At the PET-OMat-S (machine-learned potential) level, an Ag(Au) center in B11 AuTi (#129) (sublattice concentration 1/16) shows a substitution energy E_sub of 0.7 eV.
At the BEEF-vdW level, NbLi2O3(010) surface (#12) (13.2 Å slab) (remark: doubtful: it includes the strain energy of another functional's geometry) shows a surface energy σ of 1.5 J/m2.
According to rev-vdW-DF2, a V(Ca) (q = 0) center (next to 12 Al, 1 Ca and 3 La) in Al8LaCa3 (#160) (pure-element reservoirs, 48-atom supercell) (remark: doubtful: it includes the strain energy of another functional's geometry) has a formation energy of 1.9 eV.
At the r2SCAN+D3(BJ) level, an As(O) center (site 2 of 6) in ZrSc3O6 (#11) (sublattice concentration 1/24) shows a substitution energy E_sub of 7.7 eV.
According to PET-OMat-S (machine-learned potential), Ga4Ru5Mn (#123) (remark: without LO-TO splitting) has a highest Γ-point phonon frequency of 274 cm⁻¹.
At the GGA-PBEsol level, InSr2As2(100) surface (#36) (6.5 Å slab) shows a near-Fermi-level density of states (DOS, window half-width ≈ 0.2 eV) of 0.306 states/eV per atom.
At the HSE06 level, a Cr(Sn) center in 4H-SnS2 (sublattice concentration 1/8) (remark: doubtful) shows a net spin magnetisation per cell of 2 Bohr magnetons.
At the r²SCAN level, Ti3Ge(110) surface (#63) (10.0 Å slab) shows a near-Fermi-level density of states (DOS, window half-width ≈ 0.2 eV) of 0.946 states/eV per atom.
At the rVV10 level, a sheet of Hf3TiBi4 (Pmmn) (1 layer) shows a work function φ of 4.5 eV.
According to GGA-PBEsol, ZnCd4Se3STe (#5) has a m_h* (harmonic average over directions) of 0.155 mₑ and a ΔE_mix vs. Imm2 Cd4ZnS4Te and Imm2 Cd4ZnSe4Te of 1.937 meV/atom.
According to GGA-PBEsol, Mo11Ti(010) surface (#65) (19.9 Å slab) has a work function φ of 4.7 eV.
At the GGA-PBEsol level, AlGa2AsSe3(010) surface (#8) (9.7 Å slab) (remark: doubtful: the cell's symmetry or starting geometry may have kept it from a lower structure) shows an electron affinity χ of 4.2 eV.
At the PBEsol+DMFT level, ZnPt2Fe(110) surface (#123) (7.8 Å slab) shows a calculated energy band gap of 0.0 eV.
Measurements on undoped Mg3V2O8 (Cmce) find an optical gap of 3.85 eV (fundamental absorption boundary, optical absorption). According to HSE06, H substituting for O (3-fold site) in Mg3V2O8 (R-3m) (1 in 32) has a calculated width of the largest electronic gap close to E_F of 3.046 eV, a calculated energy separation between the highest filled and lowest empty states of 3.046 eV, a net spin magnetisation per cell of 1 Bohr magnetons and a largest local magnetic moment (spin contribution) of 0.775 Bohr magnetons.
At the MS0 level, an I(Te) center (site 1 of 5) in Cd4Mg2SeTe5 (#156) (sublattice concentration 1/15) (remark: doubtful: the moment doesn't fit the electron count, so bands are partly filled on this k-mesh) shows a net spin magnetisation per cell of 0.555 Bohr magnetons and a largest local magnetic moment (spin contribution) of 0.033 Bohr magnetons.
According to HISS, GaAuS2(010) surface (#9) (8.4 Å slab) (remark: doubtful: it includes the strain energy of another functional's geometry) has a surface energy σ of 0.3 J/m2.
At the LDA level, Ir2Ti(100) surface (#65) (7.7 Å slab) (remark: doubtful: it includes the strain energy of another functional's geometry) shows a surface energy σ of 3.4 J/m2.
At the rev-vdW-DF2 level, Ga substituting for Ge (site 1 of 2) in Y8AuGe5 (I-4) (1 in 10) shows a near-Fermi-level density of states (DOS, window half-width ≈ 0.4 eV) of 0.648 states/eV per atom.
At the SCAN+rVV10 level, Hf substituting for Ca in CaCu3 (R-3m) (1 in 8) (remark: doubtful: it includes the strain energy of another functional's geometry) shows a substitution energy E_sub of 1.2 eV.
At the GGA-PBEsol level, Fe(0001) surface (#166) (3.9 Å slab) shows a near-Fermi-level density of states (DOS, window half-width ≈ 0.2 eV) of 1.945 states/eV per atom.
At the HSEsol level, a (110) slab of ZnCo2Si (thickness t ≈ 11 Å (ordered-cell indices), Ir substitution at the outermost Co sites) shows a calculated energy band gap of 0.0 eV.
According to HSE06, a (110) film of Sr2AuBi (about 8 Å thick, with As for the outermost Bi) has a calculated energy band gap of 0.4 eV.
According to r²SCAN, a Mg(In) center in InZn2Sc3 (#123) (25% Mg doping) has a length of lattice vector a of 3.334 Å, a cell length c of 10.67 Å, an average distance from the dopant site to its 14 nearest neighbors of 3.256 Å and an atomic volume change ΔΩ/Ω_0 of 0.245 %.
According to GGA-PBEsol, Sn substituting for Sb (6-fold site) in InSb-IV (Cmcm) (1 in 12) (remark: doubtful) has a near-Fermi-level density of states (DOS, window half-width ≈ 0.4 eV) of 0.383 states/eV per atom.